First-principles data

Q: What does HSE give for a Si dangling bond (backed by two Si and one O) near the interface of HfO2 on Si(001) (0.6 Å into the Si from interface 2, the lower (001) face of Si against HfO2, total charge 0, reaction: Si-H + H2O → Si-OH + H2) (remark: one path at one site in one model; not checked against measurements)?
A: The energy of the initial state with respect to a lone neutral passivated site and a free H2O molecule is -0.03 eV and the ΔE of the final state (reference: passivated site alone at q = 0 and free H2O) is -0.81 eV.

Task: estimate the HISS result for an As dangling bond (backed by two Ga and one In) near the interface of Al2O3 on In0.5Ga0.5As(110) (1.1 Å into the In0.5Ga0.5As from interface 2, the lower (110) face of In0.5Ga0.5As against Al2O3, total charge 0, reaction: As-H + H2O → As-OH + H2) (remark: one path at one site in one model; an end point may not be fully relaxed; the path dips below its start; not checked against measurements).
Answer: energy of the initial state with respect to a lone neutral passivated site and a free H2O molecule -0.20 eV